Computed values

PtB<sub>2</sub> in #59 by AM05 → ΔE<sub>f</sub> 0.13 eV/atom